{"formula": "α-quartz SiO2", "sg": "No. 154", "case": "defect pair of N substituting for O and an O-site vacancy (N(O)–V(O)), charge -1, atom: Si with 1 N at 1.62 Å, 2 O at 1.66 to 1.67 Å and 1 Si at 2.41 Å, 1.3 Å from the defect", "xc": "PBEsol ΔSCF on r2SCAN geometries", "remark": "such values missed their lab check; the frozen core may make Si's shifts 10 to 20% too large", "Si 2p core-level binding energy shift from the defect-free crystal [eV]": -2.83}
{"formula": "Si-I", "case": "defect pair of a substitutional In impurity and interstitial Na (In(Si)–Na(i)), charge 0, atom: Si with 3 Si at 2.33 to 2.40 Å, 1 In at 2.61 Å and 1 Na at 2.81 Å, 2.6 Å from the defect", "xc": "HSE06 ΔSCF on r2SCAN geometries", "remark": "such values missed their lab check; one k-point can split like atoms by about 0.3 eV; the frozen core may make Si's shifts 10 to 20% too large", "Si 2p core-level binding energy shift from the defect-free crystal [eV]": -0.44}